Computed values

r2SCAN gives the Sr5Bi3(0001) surface in P6_3/mcm an electron work function of 1.97 eV.